corundum (Al2O3), Ge_Al-H_i pair, charge -2, atom: Ge with 1 H at 1.54 Å and 6 O at 2.04 to 2.56 Å, part of the defect by DFT (r2SCAN) -> ground-state Bader charge of Ge 1.21 e
P21/c-phase HfO2 doped with molybdenum (6.25% of cation sites), charge-balanced by cation vacancies (3.12% of cation sites), cell and ions relaxed to zero stress, single Hf29Mo2O64 SQS cell by HSE06 on r²SCAN+rVV10 geometries (remark: not checked against measurements) -> highest occupied level relative to that of the polar Pca2_1 phase, aligned at the anions -0.02 eV, conduction band edge relative to that of the polar Pca21 phase, with levels aligned at the anions -0.06 eV
rutile GeO2, C_O, charge state 0, orientational average by PBEsol (partly with r²SCAN force constants) + T-matrix and Boltzmann transport (remark: the same calculation in r2SCAN missed its lab check; the change in the bonds probably reaches beyond the atoms calculated) -> phonon thermal conductivity at 300 K and a defect density of 1 × 10¹⁷ cm⁻³ 44.9 W/(m K), lattice thermal conductivity at 300 K for a defect concentration of 1 × 10¹⁸ cm⁻³ 44.8 W/(m K), κL at 300 K with 1 × 10¹⁹ defects/cm³ 44.0 W/(m K), kph (300 K, defect conc. 1e20 cm⁻³) 38.3 W/(m K), phononic thermal conductivity at 300 K with 1 × 10²¹ defects per cubic centimetre 21.9 W/(m K)
wurtzite AlN, Cl_N, charge +1, spin 1/2, about Cs symmetry, nucleus: N with 4 Al at 1.85 to 1.93 Å, 1.85 Å from the atom with the most spin, mean of 2 alike by hybrid DFT (HSE06) -> ¹⁴N isotropic hyperfine coupling constant 32.9 MHz, dipolar hyperfine coupling T of ¹⁴N (A∥ = A_iso + 2T) 2.34 MHz, quadrupolar coupling constant CQ for nitrogen-14 -0.23 MHz, electric field gradient asymmetry parameter 0.15, Voronoi spin population of the atom 0.057 electrons, s-orbital spin population in the atom's PAW sphere 0.011 electrons
AlClF(a) → AlF(a) + Cl(a) on RhAl(110)-Al/Rh by r²SCAN+rVV10//rev-vdW-DF2 (remark: the same calculation in rev-vdW-DF2 missed its lab check) -> activation energy from the adsorbed reactant 0.24 eV
CoCl2* + Zn* → CoCl* + ZnCl* on Co(0001) by RPBE//rev-vdW-DF2 (remark: this method puts whole depositions too far uphill) -> reaction energy with each species adsorbed separately -0.36 eV
Mo5Si3 in I4/mcm, jump of one host Mo atom into a neighboring Mo vacancy, 2.86 Å jump with fractional vector 0, 0.15, -0.5, from the 16k Mo site to an equivalent one by DFT (r2SCAN) (remark: not checked against measurements) -> migration barrier 2.92 eV
O vacancy with added 2 F near the interface of orthorhombic Hf0.5Zr0.5O2(100) on amorphous SiO2, 0.3 Å from interface 1, on the orthorhombic Hf0.5Zr0.5O2 side by hybrid DFT (HSE06) (remark: one site in one model; the defect moves or rebonds away from this site) -> net spin magnetic moment in charge state +2 0.00 μB
MoP in P-6m2, freestanding 0.84 nm thick membrane with (10-10) surface orientation, made, thickness: 6 atomic layers, termination: asymmetric (P on top), adsorbate: H (ordered, top side only), coverage: 9.7 atoms/nm² by PBEsol on rescaled r²SCAN geometries -> N(EF) per atom of the conductor 0.718 states/(eV atom)
amorphous phase of InGaZnO4 (270 K/ps quench), Zn atom (bonded to 4 O; 2.64 Å from the defect) at an O vacancy (charge 0; the missing O was bonded to 1 In, 1 Ga and 2 Zn; nearest metals Ga at 1.5 Å, Zn at 1.8 Å, In at 2.3 Å, Zn at 2.6 Å and Ga at 3.4 Å) by HSE06 on r²SCAN geometries (remark: such values missed their lab check; a learned potential made the glass; the structure isn't a minimum in HSE06; includes a lasting rearrangement of the glass) -> ⁶⁷Zn NMR quadrupolar coupling parameter C_Q 42.5 MHz
gas-phase dissociative ionization e⁻ + SiH(NsBu2) → SiH + NsBu2⁺ (rearranged) + 2 e⁻ by PBE0-D3(BJ)//ωB97X-D3(BJ) (remark: not checked against measurements) -> thermodynamic energy threshold E_thr at 0 K 8.39 eV
Co2/H-Si(111), with one H on every top Si atom, most stable structure found, including reactions with the surface by DFT (PBEsol) (remark: the same calculation in r2SCAN+rVV10 missed its lab check; an atom lies within the surface; includes the cost of raising sunken adatoms to the surface; it reacts with the surface, and a lower structure may well be missing) -> energy released per atom when isolated adatoms aggregate into the cluster (positive if exothermic) 0.00 eV
non-crystalline In-Ga oxide of metal composition In:Ga = 1:1, O atom (neighbours Ga at 1.86 Å (which has 4 O), In at 2.15 Å (5 O), In at 2.18 Å (4 O); 3.04 Å from the defect) at an O vacancy (charge +1; the missing O was bonded to 2 In and 1 Ga; nearest metals Ga at 1.7 Å, In at 1.9 Å, In at 2.7 Å, Ga at 3.1 Å and Ga at 3.2 Å) by LAK on r²SCAN geometries (remark: not checked against measurements; a learned potential made the glass; this form is never the stable one in HSE06) -> isotropic component of the ¹⁷O hyperfine tensor -70.0 MHz, smallest-magnitude principal component of the oxygen-17 hyperfine interaction -54.0 MHz, intermediate-magnitude ¹⁷O A-tensor principal component -54.0 MHz, ¹⁷O hyperfine principal value (largest in magnitude) -101 MHz
BN adsorbed on the Mo (321) facet by rev-vdW-DF2 (remark: this method missed its lab check) -> formation energy relative to BH3(g), NH3(g) and H2(g) -2.85 eV
gas-phase reaction Zr(NEtMe)4 → Zr(NHMe)(NEtMe)3 + C2H4 by transition-state theory on ωB97M(2)//PBE0-D3(BJ) (remark: not checked against measurements) -> common logarithm of the unimolecular rate coefficient in the high-pressure limit (s⁻¹), 200 °C -16.6, common logarithm of the unimolecular rate coefficient in the high-pressure limit (s⁻¹), 300 °C -11.3, common logarithm of the unimolecular rate coefficient in the high-pressure limit (s⁻¹), 400 °C -7.7
β-Si3N4(0001) with 6.0 F and 6.0 NH per nm², etch step (*N)2SiF2 + HF(g) → (*N)SiF3 + *NH (HF breaking the Si-N back bond; once the site has reacted with 1 HF; the site also has a dative bond to *NH2), 1.50 nm² cell by r²SCAN+rVV10 (remark: one edge is a state of the slab's back) -> energy of the highest occupied state of the initial slab, referenced to vacuum -6.47 eV, lowest unoccupied orbital energy of the initial slab on the absolute vacuum scale -1.85 eV